Simulation summary

Zn3Al2Se6 (space group R3), Bi substituting for Se (site 1 of 4), 1 in 24 by r²SCAN → net magnetic moment of the simulation cell (spin only) 1 μB, maximum atom-resolved spin moment 0.222 μB
MnAl<sub>2</sub>Ga (space group P4<sub>2</sub>/mnm, No. 136) by r²SCAN (remark: doubtful: it includes the strain energy of another functional's geometry) → E<sub>form</sub> -0.2 eV/atom
ordered WS<sub>0.5</sub>SeTe<sub>0.5</sub> (space group P3m1, No. 156), neutral Se monovacancy (site 1 of 2), 24-atom cell by r2SCAN+D3(BJ) → mean outward relaxation of the nearest neighbours around the defect -0.110 Å, maximum change in position of a host atom 0.140 Å
La<sub>3</sub>Au<sub>2</sub>Ag<sub>3</sub> (space group P31m, No. 157), Cu incorporated on the Au sublattice, 1 in 6 by r²SCAN → substitution energy 1.4 eV